Simulation summary

[r²SCAN+D3(BJ)] 2H-niobium diselenide, (0001) biaxial strain, ε = +3%: (0001) out-of-plane strain = -1.567 %
[HSE06] rhombohedral Mo2VN3 in R32, #155: D(E) averaged from about 0.4 eV below to about 0.4 eV above E_F = 0.407 states/eV per atom
[HSE06] tetragonal Sn4AgCo in P4/mmm, #123: min. optical phonon freq. at Γ (imag. as negative) = 44.36 cm⁻¹
[r²SCAN+rVV10] orthorhombic Sc4As3Te in Cmmm, #65 (remark: doubtful: it includes the strain energy of another functional's geometry): enthalpy of formation = -1.57 eV per atom
[SevenNet-l3i5 (machine-learned potential)] cubic calcium hexafluorotitanate in Fm-3m, #225, +1% [110] uniaxial strain: E(ε) − E(0) = 0.199 meV/atom, longitudinal stress in uniaxial tension (+) or compression (−) = 0.355 GPa
[PET-OMat-S+D3(BJ) (machine-learned potential)] rhombohedral MgSiS3 in R-3, #148 (remark: without LO-TO splitting): highest Γ-point phonon frequency = 466 cm⁻¹
[r²SCANh] tetragonal GaInCu2Se4 in I-42m, #121: cell volume per atom = 23.1 Å3/atom
[optB88-vdW] tetragonal CdPb6Se7 in I4/mmm, #139, (110) biaxial strain, ε = -1%: calculated band gap = 0.49 eV
[r²SCAN+rVV10] Ta2In in I4/mmm, on the lattice of V2In: D(E) averaged from about 0.2 eV below to about 0.2 eV above E_F = 0.568 states/eV per atom, mean Fermi velocity ⟨v_F⟩ = 4.564 10⁵ m/s
[r2SCAN] monoclinic AlAuS2 in P2/c, #13, +1.5% [001] uniaxial strain: cell volume per atom = 19.0 Å3/atom
[LAK] D03-ordered triiron aluminide, (111) biaxial strain, ε = +2.4%: net magnetization = 2.04 μ_B/atom; vs lab value: unstrained Fe3Al (Fm-3m): saturation moment per atom 1.3 μB
[r2SCAN] tetragonal Cu2Mg2Ba in I4/mmm, #139, uniaxially strained by +1.5% along [001], zero transverse strain: D(E) averaged from about 0.2 eV below to about 0.2 eV above E_F = 0.538 states/eV per atom